- α-aluminium oxide, Zr_{Al}-H_{i} complex, charge -1, C3 symmetry: DFT (r2SCAN) hydrogen–aluminum bond distance in the defect center 1.688 Å, net integrated spin magnetization 1 μ_B